Simulation summary

compound, symmetry, system, method, remark, result
ZrAl2Sn, Pmm2, uniaxial strain ε = +2% along [100], DFT-PBE, -, density of states N(E) averaged over approximately E_F ± 0.2 eV 0.435 states/eV per atom; total energy per atom referenced to zero strain 3.117 meV/atom; uniaxial normal stress (compression negative) 2.300 GPa
GeBiSbTe4, R3m, -, rev-vdW-DF2, doubtful, density of states N(E) averaged over approximately E_F ± 0.2 eV 0.150 states/eV per atom
BaCaVO4, I4mm, "+3% biaxial strain in the (100) plane, other dimensions held", DFT-PBEsol, "doubtful: the k-mesh, or the interpolation on it, may be too coarse", density of states N(E) averaged over approximately E_F ± 0.2 eV 0.439 states/eV per atom
InFePI, P4mm, -, SCAN, -, density of states N(E) averaged over approximately E_F ± 0.2 eV 0.630 states/eV per atom; Fermi-surface average of v_F 4.277 10⁵ m/s; spin polarisation of the electronic states near the Fermi level -43.75 %; largest on-site spin moment 2.321 μ_B
Ag3Pt, Pm-3m, -, DFT-PBEsol, -, density of states N(E) averaged over approximately E_F ± 0.2 eV 0.299 states/eV per atom; Fermi-surface average of v_F 8.209 10⁵ m/s
Co4AgCu3, I4/mmm, uniaxial strain ε = +0.8% along [001], revPBE, -, density of states N(E) averaged over approximately E_F ± 0.2 eV 0.936 states/eV per atom; spin polarisation of the electronic states near the Fermi level -68.55 %; largest on-site spin moment 1.782 μ_B
Ag3Sb, Pmmn, -, SCAN, -, density of states N(E) averaged over approximately E_F ± 0.2 eV 0.199 states/eV per atom
MnHfSi, P6_3/mmc, fixed BeHfSi cell, DFT-PBEsol, -, density of states N(E) averaged over approximately E_F ± 0.2 eV 0.895 states/eV per atom; largest on-site spin moment 0.000 μ_B
NbWSe4, P-6m2, -, PBE+D3(BJ), -, density of states N(E) averaged over approximately E_F ± 0.2 eV 0.458 states/eV per atom
Sr2TaSnO6, P4/mmm, P = 5 GPa, DFT-r2SCAN, -, density of states N(E) averaged over approximately E_F ± 0.2 eV 0.349 states/eV per atom
TiMoRuCo, Pmmm, on the lattice of WMoRuCo, DFT-PBE, -, density of states N(E) averaged over approximately E_F ± 0.2 eV 1.338 states/eV per atom; Fermi-surface average of v_F 3.675 10⁵ m/s; largest on-site spin moment 0.000 μ_B
Cs2BaZrS4, P-3m1, -, DFT-r2SCAN, -, density of states N(E) averaged over approximately E_F ± 0.2 eV 0.799 states/eV per atom